With r²SCAN+rVV10, we obtain for the etch step (*Ge)2(*SiCl)GeCl + HCl(g) → (*Ge)2GeCl2 + *SiHCl (HCl breaking the Ge-Si dimer bond) on (100)-oriented Si0.5Ge0.5 with a 2×1 surface whose dimer atoms each carry one Cl (germanium atom with starting bonds of 2.16 Å to chlorine, 2.44 and 2.45 Å to germanium and 2.47 Å to silicon, losing the 2.47 Å bond, 1.22 nm² simulation cell) (remark: one random arrangement of the alloy) a Ge-Cl distance at the transition state (a bond that the reaction forms) of 3.17 Å, a Si-H distance at the transition state (a bond that the reaction forms) of 1.71 Å, a chlorine–hydrogen separation in the transition state for the bond that breaks of 1.85 Å, a germanium–silicon separation in the transition state for the bond that breaks of 3.05 Å and a lower bound on the imaginary frequency of the transition state of 717 cm⁻¹.